Calculated properties

Crystal & Space group & Method & Remark & DMFT-calculated specific electrical resistance at 600 K [μΩ·cm] & Seebeck coefficient S at T = 600 K from dynamical mean-field theory [μV K⁻¹] \\
\hline
CoOs & Pmma & r²SCAN+DMFT at 600 K with a fixed double counting, paramagnetic, with an assumed rate for phonons & with mostly assumed scattering & 25 & -5.5 \\